First-principles data

| crystal | symmetry | functional | result |
|---|---|---|---|
| Al3Au4Zn | P4/mmm | PBEsol | average volume per atom 15.8 Å^3/atom |
| WSc5YO12 | P1, no. 1 | PET-MAD-S 1.6 (machine-learned potential) | bulk elastic modulus 166 GPa |